DFT results

| compound | space group | case | method | calculated energy band gap [eV] | experiment |
|---|---|---|---|---|---|
| RhPdAs | P4/nmm, No. 129 | - | PBEsol | 0.00 | - |
| K$_{3}$HF$_{2}$ | P$\bar{3}$m1, No. 164 | - | LDA | 3.27 | - |
| ScTiCu$_{4}$In$_{2}$ | P4/mmm, No. 123 | - | LDA | 0.00 | - |
| Zr2WGe2Si4 | C222 | on the lattice of Ta2WGe2Si4 | LDA | 0.00 | - |
| PtSeBr$_{2}$ | P2$_{1}$/m, No. 11 | - | LDA | 1.05 | - |
| InAuSn | F$\bar{4}$3m, No. 216 | in the unit cell of InNiSn | HSEsol | 0.00 | - |
| CaLaS$_{2}$ | R$\bar{3}$m, No. 166 | in the unit cell of CaYS$_{2}$ | PBEsol | 0.00 | - |
| AlIn3S4Se2 | Cm | - | HSE06 | 2.75 | - |
| TaMo7 | Im-3m | - | HSE06 | 0.00 | - |
| Li3F2Cl | P-3m1 | - | r2SCAN | 5.55 | - |
| AlN | F-43m | +3% uniaxial strain along [001] | DD-RSH-CAM | 5.32 | unstrained AlN (zinc blende, F-43m): band gap = 5.34 eV (indirect) |
| Ag4In | I4/m | - | HSE06 | 0.00 | - |
| CuNiO$_{2}$ | C2/m, No. 12 | (001) in-plane biaxial strain of +0.5% | N12 | 0.00 | CuNiO2 (phase not stated): band gap = 2.4 eV (sol-gel film, grain size 115 nm) |
| CsRbAu$_{2}$Br$_{2}$F$_{4}$ | Cm, No. 8 | in the unit cell of CsRbAu$_{2}$Cl$_{2}$F$_{4}$ | HSE06 | 2.16 | - |
| Mo$_{3}$W$_{3}$Pt$_{2}$ | C2, No. 5 | - | PBEsol | 0.00 | - |
| Ti$_{2}$TaSi$_{3}$ | P2/m, No. 10 | - | HSE06 | 0.00 | - |
| zinc diarsenide | I4$_{1}$22, No. 98 | - | HSE06 | 1.11 | ZnAs2 (P21/c): band gap = 0.92 eV |
| Hg$_{5}$ZnS$_{2}$Te$_{4}$ | P3m1, No. 156 | - | M11 | 3.55 | - |
| Ta$_{8}$MnMo | P$\bar{1}$, No. 2 | under 10 GPa | rev-vdW-DF2 | 0.00 | - |
| TiZnRhGa | I-4m2 | - | PBEsol+DMFT | 0.00 | - |
| HfPt$_{2}$Se$_{3}$Te$_{3}$ | P3m1, No. 156 | - | HSE06+D3(BJ) | 0.00 | - |
| LiZnCl$_{3}$ | Cmc2$_{1}$, No. 36 | - | HSE06+D3(BJ) | 5.87 | - |
| ZnNb$_{2}$B$_{6}$ | P6/mmm, No. 191 | - | r2SCAN | 0.00 | - |
| ZrRhBi | F$\bar{4}$3m, No. 216 | - | QSGW | 1.36 | - |
| Pb$_{2}$AlTaO$_{6}$ | Fm$\bar{3}$m, No. 225 | under 6 GPa | HSE06 | 3.75 | - |
| YCd$_{2}$AsO$_{6}$ | R3, No. 146 | - | HSE06 | 3.55 | - |
| strontium gallate | C2, No. 5 | in the unit cell of SrAl$_{2}$O$_{4}$ | DD-RSH-CAM | 6.92 | unstrained SrGa2O4 (phase not stated): optical gap = 4.7 eV (optical absorption) |
| SnHf2SiO8 | P2/m | - | PBE0 | 4.76 | - |
| YGe3 | Cmcm | +2% uniaxial strain along [010] | HSE03 | 0.00 | - |
| ScAlN$_{2}$ | Pmmm, No. 47 | - | HSE06 | 1.72 | - |
| KScO2 | R3m | - | WC | 3.83 | - |
| cadmium thiogallate (CdGa$_{2}$S$_{4}$) | - | - | HSE06 | 3.35 | band gap = 3.44 eV (298 K, direct; nature of gap disputed, absorption) |